{"formula": "bare W(110)", "case": "one impact of a neutral 15 eV Ar atom, incident along the normal, aimed at a point 0.1 Å from the highest W atom, on a line that passes 0.10 Å from W at the top and 1.48 Å from W 2.1 Å below the top, slab at 0 K, at the moment of the greatest force on the projectile", "xc": "PBEsol on r2SCAN geometries", "remark": "not checked against measurements; one trajectory, not a mean", "potential energy (relative to the slab at rest and the projectile far away) [eV]": 12.28}
{"formula": "adsorbate-free Pt(111)", "case": "one impact of a neutral 14.3 eV Xe atom, incident at 45° from the normal, on a line that passes 0.89 Å from Pt at the top and 1.11 Å from Pt at the top, slab at 0 K, at the moment of the greatest force on the projectile", "xc": "PBEsol on r2SCAN geometries", "remark": "not checked against measurements; one trajectory, not a mean", "potential energy (relative to the slab at rest and the projectile far away) [eV]": 6.18}
{"formula": "Cl-Si(100)(2×1) with one Si-Cl bond on each dimer atom", "case": "one impact of a neutral 35 eV Ar atom, incident along the normal, aimed at a point 0.1 Å from the highest Si atom, on a line that passes 0.75 Å from Cl 1.9 Å above the top and 0.10 Å from Si at the top, slab at 0 K, at the moment of the greatest force on the projectile", "xc": "r2SCAN+rVV10 on r2SCAN geometries", "remark": "not checked against measurements; one trajectory, not a mean", "potential energy (relative to the slab at rest and the projectile far away) [eV]": 14.20}
{"formula": "graphite cut parallel to the (0001) plane", "case": "one impact of a neutral 14 eV Ar atom, incident at 60° from the normal, on a line that passes 1.79 Å from C at the top and 1.37 Å from C at the top, slab at 0 K, at the moment of the greatest force on the projectile", "xc": "PBEsol on r2SCAN geometries", "remark": "not checked against measurements; one trajectory, not a mean", "potential energy (relative to the slab at rest and the projectile far away) [eV]": 2.42}